DFT results

When AuCu [R-3m] is calculated with hybrid DFT (HSE06), the density of states within about 0.2 eV of the Fermi level is 0.242 states/eV per atom and the mean Fermi velocity is 13.83 10⁵ m/s.